{"formula": "Y substituting for Hf paired with an O vacancy at the 180° domain wall on (010) in polar orthorhombic (Pca2₁) Hf₀.₅Zr₀.₅O₂", "case": "tetragonal pattern: kept, polar layers: in register, cation order: alternating planes along c, defect charge: +1, positions in nonpolar parent cell: (0, 0, 0) and (0.25, -0.25, -0.25), O site coordination: 3, wall area per defect: 53 Å²", "xc": "r2SCAN+rVV10", "remark": "the defect changes its form as the wall passes", "shortest bond length of Y in the energetically favoured domain [Å]": 2.17, "Bader charge on Y in the energetically favored domain [e]": 2.22}
{"formula": "Y substituting for Zr at the 180° domain wall on (100) in ferroelectric orthorhombic (Pca2_1) ZrO₂", "case": "DW type: tetragonal pattern conserved with no polar-layer offset, charge: -1, defect position in nonpolar parent cell: (0, 0, 0), DW area per defect: 51 Å²", "xc": "r2SCAN+rVV10", "shortest bond length of Y at its most favourable position at the domain wall [Å]": 2.17, "net atomic charge of Y from Bader analysis, most stable site at the DW [e]": 2.25, "shortest bond length of Y in the energetically favoured domain [Å]": 2.15, "Bader charge on Y in the energetically favored domain [e]": 2.25}